Computed values

r2SCAN meta-GGA gives the Mössbauer signal from 197Au nuclei in Sr₂RhAuC (P4/mmm) a Mössbauer quadrupole splitting of gold of 0.12 mm/s. r2SCAN meta-GGA predicts that the Mössbauer signal from 193Ir nuclei in Rb₂U₃IrO₁₂ (R-3m) has a Mössbauer quadrupole splitting of iridium of -3.94 mm/s, a V_zz at the Ir nucleus of -25.6 ×10²¹ V/m² and a (V_xx − V_yy)/V_zz at the Ir site of 0.04. r2SCAN meta-GGA gives the Mössbauer signal from 197Au nuclei in PtAuZn₂ (I4/mmm) a Mössbauer quadrupole splitting of gold of 1.81 mm/s, a V_zz at the Au nucleus of 17.1 ×10²¹ V/m² and a (V_xx − V_yy)/V_zz at the Au site of 0.00. r2SCAN meta-GGA gives the Mössbauer signal from 197Au nuclei in Cr₂Pt₉Au (P4/mmm) a Mössbauer quadrupole splitting of gold of 0.48 mm/s, a V_zz at the Au nucleus of 4.56 ×10²¹ V/m² and a (V_xx − V_yy)/V_zz at the Au site of 0.00.